At the HISS level, a Si dangling bond (backed by two Si and one Ge, a centre of the Pb family) with added Cl near the interface of SiO2 on Si0.5Ge0.5(001) strained to Si (0.9 Å into the Si0.5Ge0.5 from interface 1) (remark: one site in one model; the site was built around H, so may be tight; a lower structure may be missing; not checked against measurements) shows an energy released on binding a free Cl atom, with the defect in charge state 0 both before and after of 3.86 eV, a Cl binding energy E$_{b}$ (free-atom reference, E$_{F}$ at the Si$_{0.5}$Ge$_{0.5}$ VBM, positive = bound) of 3.86 eV, a Cl removal energy referenced to the free atom at E$_{F}$ = (E$_{c}$ + E$_{v}$)/2 of Si$_{0.5}$Ge$_{0.5}$ (positive if bound) of 3.86 eV and an E$_{b}$ vs. free Cl atom (E$_{F}$ = E$_{c}$ of Si$_{0.5}$Ge$_{0.5}$, > 0 if bound) of 3.50 eV.

According to HISS, an extra Cl atom at the dangling bond of a Si atom bound to three C atoms near the interface in model 2 of SiO$_{2}$ on the (0001) and (000-1) faces of 4H-SiC (4H-SiC(0001) Si-face/SiO$_{2}$, interface no. 1, 0.8 Å on the semiconductor side) (remark: one site in one model; the site was built around H, so may be tight; a lower structure may be missing; not checked against measurements) has an energy released on binding a free Cl atom, with the defect in charge state 0 both before and after of 2.68 eV, an energy gained on binding a free Cl atom with the Fermi level at the top of the 4H-SiC valence band of 0.61 eV, a binding energy with respect to free atomic chlorine for a mid-gap Fermi level in 4H-SiC (positive means favourable) of 2.45 eV and a chlorine binding energy referenced to the isolated atom in the n-type limit (Fermi energy at the CBM of 4H-SiC, positive if favorable) of 2.44 eV.